When gaseous RhMe3 (name: trimethylrhodium) is calculated with ωB97M-V without VV10//ωB97X-D3(BJ), the dipole moment is 1.29 D.
When a free pair of neutral aluminum and cesium atoms (lowest electronic state found, positive if the Cs end is positive) is calculated with scalar-relativistic r2SCAN, the permanent dipole moment (PDM) at R = 2 Å is 6.61 D, the permanent dipole moment (PDM) at R = 2.2 Å is 6.77 D, the permanent dipole moment (PDM) at R = 2.4 Å is 6.99 D, the permanent dipole moment (PDM) at R = 2.6 Å is 7.35 D and the permanent dipole moment (PDM) at R = 2.8 Å is 7.88 D.
We ran ωB97M-V without VV10//ωB97X-D3(BJ) on gaseous InCl2(AsH3) (name: (arsine)dichloroindium) and found that its dipole moment is 4.85 D.
We ran scalar-relativistic r2SCAN on a free pair of neutral argon and rhodium atoms (lowest electronic state found, positive if the Rh end is positive) and found that its permanent dipole moment (PDM) at R = 0.25 Å is -0.10 D, its permanent dipole moment (PDM) at R = 0.3 Å is -0.32 D, its permanent dipole moment (PDM) at R = 0.35 Å is -1.16 D, its permanent dipole moment (PDM) at R = 0.4 Å is -1.69 D, its permanent dipole moment (PDM) at R = 0.45 Å is -1.95 D and its permanent dipole moment (PDM) at R = 0.5 Å is -1.80 D.
When an isolated pair of neutral H and Ba atoms (lowest electronic state found, positive if the Ba end is positive) is calculated with scalar-relativistic r2SCAN, the permanent dipole moment (PDM) at R = 0.05 Å is 0.22 D, the permanent dipole moment (PDM) at R = 0.07 Å is 0.08 D, the permanent dipole moment (PDM) at R = 0.1 Å is 0.54 D, the permanent dipole moment (PDM) at R = 0.125 Å is 0.50 D, the permanent dipole moment (PDM) at R = 0.15 Å is 0.54 D and the permanent dipole moment (PDM) at R = 0.2 Å is 0.85 D.
When gaseous Cu(CH3CH(CH3)NC(CH2)NCH(CH3)CH3) is calculated with ωB97X-D3(BJ), the dipole moment is 0.56 D.
When a free pair of neutral magnesium and palladium atoms (lowest electronic state found, positive if the Pd end is positive) is calculated with scalar-relativistic r2SCAN, the permanent dipole moment (PDM) at R = 1.1 Å is -0.04 D, the permanent dipole moment (PDM) at R = 1.2 Å is 0.51 D, the permanent dipole moment (PDM) at R = 1.3 Å is 0.45 D, the permanent dipole moment (PDM) at R = 1.4 Å is -0.09 D, the permanent dipole moment (PDM) at R = 1.5 Å is -0.48 D and the permanent dipole moment (PDM) at R = 1.6 Å is -0.76 D.
We ran scalar-relativistic r2SCAN on a free pair of neutral strontium and antimony atoms (lowest electronic state found, positive if the Sb end is positive) and found that its permanent dipole moment (PDM) at R = 0.7 Å is -4.48 D, its permanent dipole moment (PDM) at R = 0.8 Å is -4.36 D, its permanent dipole moment (PDM) at R = 0.9 Å is -4.72 D, its permanent dipole moment (PDM) at R = 1 Å is -5.18 D, its permanent dipole moment (PDM) at R = 1.1 Å is -5.50 D and its permanent dipole moment (PDM) at R = 1.2 Å is -5.61 D.
When a free pair of neutral ruthenium and mercury atoms (lowest electronic state found, positive if the Hg end is positive) is calculated with scalar-relativistic r2SCAN, the permanent dipole moment (PDM) at R = 1.5 Å is -0.37 D, the permanent dipole moment (PDM) at R = 1.6 Å is -0.31 D, the permanent dipole moment (PDM) at R = 1.8 Å is -1.23 D, the permanent dipole moment (PDM) at R = 2 Å is -1.05 D, the permanent dipole moment (PDM) at R = 2.2 Å is -0.11 D and the permanent dipole moment (PDM) at R = 2.4 Å is -0.02 D.
We ran ωB97M-V without VV10//ωB97X-D3(BJ) on gaseous Fe(CO)(NO)2 (name: carbonyldinitrosyliron) (remark: spin-contaminated) and found that its dipole moment is 1.58 D.
We ran scalar-relativistic r2SCAN on a free pair of neutral chlorine and strontium atoms (lowest electronic state found, positive if the Sr end is positive) and found that its permanent dipole moment (PDM) at R = 1.1 Å is 0.98 D, its permanent dipole moment (PDM) at R = 1.2 Å is 0.79 D, its permanent dipole moment (PDM) at R = 1.3 Å is -0.97 D, its permanent dipole moment (PDM) at R = 1.4 Å is 0.01 D, its permanent dipole moment (PDM) at R = 1.5 Å is 0.38 D and its permanent dipole moment (PDM) at R = 1.6 Å is 1.01 D.
We ran PBE0-D3(BJ) on gaseous La(dmp)3 (dmp: 3-dimethylaminopropyl) and found that its dipole moment is 3.09 D, its E_HOMO is -4.58 eV, its computed E_LUMO − E_HOMO is 4.22 eV, its E_ZPE is 1303.1 kJ/mol, its standard entropy S° at 298 K is 720 J/(mol K) and its harmonic wavenumber of the most intense infrared absorption is 2971 cm-1.
When gaseous SiH2Cl2 is calculated with ωB97X-D3(BJ), the dipole moment is 1.23 D.
We ran scalar-relativistic r2SCAN on an isolated pair of neutral Ge and Se atoms (lowest electronic state found, positive if the Se end is positive) and found that its permanent dipole moment (PDM) at R = 1.2 Å is 1.27 D, its permanent dipole moment (PDM) at R = 1.3 Å is 1.18 D, its permanent dipole moment (PDM) at R = 1.4 Å is 1.01 D, its permanent dipole moment (PDM) at R = 1.5 Å is 0.76 D, its permanent dipole moment (PDM) at R = 1.6 Å is 0.45 D and its permanent dipole moment (PDM) at R = 1.8 Å is -0.31 D.
We ran ωB97X-D3(BJ) on gaseous SiH2ClN(C(CH3)(NCH(CH3)2))(CH(CH3)2) and found that its dipole moment is 6.45 D.
When gaseous TaH2F (name: fluorodihydridotantalum) is calculated with ωB97M-V without VV10//ωB97X-D3(BJ), the dipole moment is 0.29 D.
We ran ωB97M-V without VV10//ωB97X-D3(BJ) on gaseous RuBr4 (name: ruthenium tetrabromide) and found that its dipole moment is 0.00 D.
We ran PBE0-D3(BJ) on gaseous PMe2(SiMe3) and found that its dipole moment is 1.37 D, its E_HOMO is -6.09 eV, its computed E_LUMO − E_HOMO is 5.81 eV, its E_ZPE is 491.1 kJ/mol, its standard entropy S° at 298 K is 453 J/(mol K) and its harmonic wavenumber of the most intense infrared absorption is 856 cm-1.
We ran ωB97M-V without VV10//ωB97X-D3(BJ) on gaseous Pt(CO)2(NCMe) (name: (acetonitrile)dicarbonylplatinum) and found that its dipole moment is 8.06 D.
We ran ωB97M-V without VV10//ωB97X-D3(BJ) on gaseous MoOClI (name: chloroiodooxomolybdenum) and found that its dipole moment is 0.19 D.
When gaseous NiClBr (name: bromochloronickel) is calculated with ωB97M-V without VV10//ωB97X-D3(BJ), the dipole moment is 0.29 D.
When gaseous SbH2(NH2) (name: amidodihydridoantimony) is calculated with ωB97M-V without VV10//ωB97X-D3(BJ), the dipole moment is 1.00 D.
We ran ωB97X-D3(BJ) on gaseous WO(SiH3O)(SiH3)Cl2 and found that its dipole moment is 3.29 D.
We ran scalar-relativistic r2SCAN on a free pair of neutral niobium and palladium atoms (lowest electronic state found, positive if the Pd end is positive) and found that its permanent dipole moment (PDM) at R = 0.7 Å is -3.80 D, its permanent dipole moment (PDM) at R = 0.8 Å is -3.79 D, its permanent dipole moment (PDM) at R = 0.9 Å is -4.03 D, its permanent dipole moment (PDM) at R = 1 Å is -4.27 D, its permanent dipole moment (PDM) at R = 1.1 Å is -3.11 D and its permanent dipole moment (PDM) at R = 1.2 Å is -0.65 D.
When gaseous SnC3ClH7O, the monomer of Sn2(OiPr)2Cl2 (from the crystal with space group P21/c, 2 formula units per primitive cell) is calculated with rev-vdW-DF2, the dipole moment is 1.80 D and the lowest harmonic vibrational wavenumber is 10 cm-1.
When a free pair of neutral cobalt and tin atoms (lowest electronic state found, positive if the Sn end is positive) is calculated with scalar-relativistic r2SCAN, the permanent dipole moment (PDM) at R = 0.7 Å is -1.34 D, the permanent dipole moment (PDM) at R = 0.8 Å is -0.21 D, the permanent dipole moment (PDM) at R = 0.9 Å is 0.41 D, the permanent dipole moment (PDM) at R = 1 Å is -0.26 D, the permanent dipole moment (PDM) at R = 1.1 Å is -0.87 D and the permanent dipole moment (PDM) at R = 1.2 Å is -0.88 D.
When gaseous AlMe is calculated with PBE0-D3(BJ), the dipole moment is 0.70 D, the E_HOMO is -5.60 eV, the computed E_LUMO − E_HOMO is 4.20 eV, the E_ZPE is 87.6 kJ/mol, the standard entropy S° at 298 K is 240 J/(mol K) and the harmonic wavenumber of the most intense infrared absorption is 579 cm-1.
We ran scalar-relativistic r2SCAN on an isolated pair of neutral H and Y atoms (lowest electronic state found, positive if the Y end is positive) and found that its permanent dipole moment (PDM) at R = 0.6 Å is 0.63 D, its permanent dipole moment (PDM) at R = 0.7 Å is 0.89 D, its permanent dipole moment (PDM) at R = 0.8 Å is 1.08 D, its permanent dipole moment (PDM) at R = 0.9 Å is 1.16 D, its permanent dipole moment (PDM) at R = 1 Å is 1.13 D and its permanent dipole moment (PDM) at R = 1.1 Å is 1.03 D.
When an isolated pair of neutral Re and Hg atoms (lowest electronic state found, positive if the Hg end is positive) is calculated with scalar-relativistic r2SCAN, the permanent dipole moment (PDM) at R = 1 Å is -0.46 D, the permanent dipole moment (PDM) at R = 1.1 Å is -0.81 D, the permanent dipole moment (PDM) at R = 1.2 Å is -1.31 D, the permanent dipole moment (PDM) at R = 1.3 Å is -1.69 D, the permanent dipole moment (PDM) at R = 1.4 Å is -1.47 D and the permanent dipole moment (PDM) at R = 1.5 Å is 0.17 D.
When an isolated pair of neutral C and Tl atoms (lowest electronic state found, positive if the Tl end is positive) is calculated with scalar-relativistic r2SCAN, the permanent dipole moment (PDM) at R = 0.2 Å is 1.06 D, the permanent dipole moment (PDM) at R = 0.25 Å is 2.19 D, the permanent dipole moment (PDM) at R = 0.3 Å is 1.21 D, the permanent dipole moment (PDM) at R = 0.35 Å is 0.36 D, the permanent dipole moment (PDM) at R = 0.4 Å is -0.37 D and the permanent dipole moment (PDM) at R = 0.45 Å is -0.85 D.
We ran PBE0-D3(BJ) on gaseous GeF3(OH) and found that its dipole moment is 2.23 D, its E_HOMO is -10.77 eV, its computed E_LUMO − E_HOMO is 9.09 eV, its E_ZPE is 54.9 kJ/mol, its standard entropy S° at 298 K is 338 J/(mol K) and its harmonic wavenumber of the most intense infrared absorption is 796 cm-1.
When gaseous AlMe(OiPr) (name: isopropoxo(methyl)aluminium) is calculated with ωB97M-V without VV10//ωB97X-D3(BJ), the dipole moment is 0.58 D.